DFT results

DFT-r2SCAN gives one Y interstitial in porous carbon-doped oxide (SiCOH) with a methyl-to-Si ratio of 2/3 (net charge +1, mean of per-cell minimum-energy sites) (remark: the glass is a bond-switching model) a Bader charge on the Y atom of 2.28 e and a total spin magnetic moment of 0.0 μB.
DFT-r2SCAN predicts that V_Si–4H near the a-SiO₂/a-InGaZnO₄ interface (z = 1.8 Å into amorphous SiO₂, with z = 0 at interface 1) (remark: one site in one model; includes a wider rearrangement of the stack; an unsure charge correction; not checked against measurements) has a binding energy (positive if bound) relative to 4 separate atoms of interstitial H 4.1 Å into the amorphous SiO₂, Fermi level at the CBM of amorphous InGaZnO₄ of 7.88 eV.
HISS predicts that the Ga–H complex (Ga_Al–Hᵢ) in α-alumina (R3̄c) (spin magnetic moments of 0 and 1 μB in charge states +1 and 0, respectively, metastable in charge state 0) (remark: one charge is never the lowest (negative U); from an extrapolated curve; such values missed their lab check) has a lattice relaxation energy in charge state 0, starting from the relaxed structure of charge state +1 of 2.00 eV and a dimensionless Huang–Rhys coupling constant S for the defect relaxing in charge state 0 from its charge +1 geometry of 35.
r2SCAN+rVV10 predicts that the band of the O-H stretch of OH bonded to Si (one mode per cell) at the reacting site after the step Sn-O-H* + HfCl4 → Sn-O-HfCl3* + HCl (earlier: SnCl4 binds at O-H and loses Cl as HCl, then H2O replaces the grafted group's Cl with OH, releasing HCl (three times)) on hydroxylated (101) face of α-cristobalite SiO₂ with 4.9 OH nm⁻² present as single silanols (in-plane cell area of 1.6 nm²) (remark: such values missed their lab check in r2SCAN+rVV10; the product may have lower forms) has an ω_harm of 3813 cm⁻¹, a band position with Morse anharmonic correction of 3626 cm⁻¹ and a harmonic frequency with H replaced by D of 2777 cm⁻¹.
DFT-r2SCAN predicts that an excess Rh atom in non-crystalline HfAl₂O₅ (net charge +1, mean of per-cell minimum-energy sites) (remark: this method missed its lab check; a learned potential made the glass) has a distance between Rh and the closest atom of 2.05 Å.
rev-vdW-DF2 predicts that the F adatom on the stepped Rh(211) surface (5.6 F/nm² adlayer (4 per cell), weakest-bound atom in its most stable position, in the presence of the other adatoms) has a ν_min(F) (lowest of 3 modes, fixed host) of 119 cm⁻¹, a ν_mid(F) (middle of 3 modes, fixed host) of 171 cm⁻¹ and a highest of the three F normal-mode frequencies in a rigid host of 365 cm⁻¹.
harmonic transition-state theory on r2SCAN+rVV10//rev-vdW-DF2 gives the reaction H2* → 2 H* on Mo(110) precovered with 2.3 PhEt per nm² (1.75 nm² cell, PhEt: ethylbenzene) (remark: the same calculation in rev-vdW-DF2 missed its lab check on clean surfaces' barriers; any barrier to entering the layer is left out) a log10 of the reactive sticking probability at 300 °C, assuming no blocking by the layer of 0.0.
r2SCAN+rVV10 gives the reaction Cl* + H* → HCl(g) (recombinative desorption) at two bonded surface atoms (Ga-Cl and As-H) on otherwise bare GaAs(110) (A = 1.35 nm² per surface cell) a R(Cl-H) in the transition-state geometry, new bond of 1.65 Å, a d(As–H) at the TS (bond cleaved) of 1.75 Å, a d(Ga–Cl) at the TS (bond cleaved) of 2.43 Å and a lower bound on the TS imaginary frequency of 742 cm⁻¹.
r2SCAN+rVV10//rev-vdW-DF2 predicts that the HCl* → Cl* + H* elementary step on the (110) facet of Mo₃Si (Si termination, 11.8 O/nm² precoverage) (in-plane cell area 1.35 nm²) (remark: the same calculation in rev-vdW-DF2 missed its lab check on clean surfaces' barriers; the layer has a lower arrangement that the search missed; the surface itself rearranges; the clean surface's value is doubtful) has a ΔE_TS relative to the clean surface (gas-phase reference for both) of 0.47 eV.
LAK on r2SCAN+rVV10 geometries gives 2H-WSe2 (P63/mmc) with Cl on 6.25% of the Se sites (2.0×10²¹ cm⁻³) (bulk layered crystal, periodic array of neutral dopants, at the undoped r2SCAN+rVV10 lattice, no spin-orbit coupling) (remark: not checked against measurements) a dopant-induced VB edge shift (host-core reference) of -0.084 eV, an unfolded weight at the valence band edge E_v of 95 %, a proportion of the VBM wavefunction residing on Cl of 0.5 %, a VB edge exchange splitting (minority spin minus majority spin) of 0.119 eV, a ΔE_C on doping (host-core aligned) of -0.087 eV and a CBM spectral weight of 75 %.
DFT-HSE06 gives Co on Ga's site in GaAlSb2 (P-4m2) (an ordered alloy) (remark: this method missed its lab check) a max. stable charge state q of 0.00 e and a q_min (lowest stable charge state) of -1 e.
HSE06 ΔSCF on r2SCAN+rVV10 geometries gives an I atom (bonded to Ge of the surface; one of 2 alike) of reacted SiI4 (split into I2Si (on Ge) and 2 × I (on Ge)) on bare Ge(100), with buckled dimers (p(2×2)) (coverage 0.78 per nm²) (remark: its lab check passed, but had no case like this; other products may be lower) a BE(I 3d5/2) relative to E_vac of the surface prior to adsorption (single-line experimental calibration) of 623.83 eV.